compound & method & remark & segregation energy from its most stable site in bulk Rh (negative if bound) [eV] \\
\hline
Sn grain-boundary diffusion in fcc Rh along the Σ5 (310)[001] symmetric tilt boundary & RPBE & the same calculation in r2SCAN missed its lab check & -0.52 \\